Q: What does mBJ give for cubic Ba2TiSnO6 (space group No. 225)?
A: The theoretical energy band gap is 3.33 eV.

Q: What does HISS give for the (11-20) surface of hexagonal SrAuAs (space group No. 194) (11.1 Å film)?
A: The theoretical energy band gap is 0.31 eV.

Task: estimate the r²SCAN result for the (10-11) surface of AgCu2Sn4 (space group R-3m) (11.2 Å film).
Answer: theoretical energy band gap 0.00 eV

Q: What does HISS give for monoclinic MnSe2O5 (space group No. 15)?
A: The theoretical energy band gap is 4.52 eV.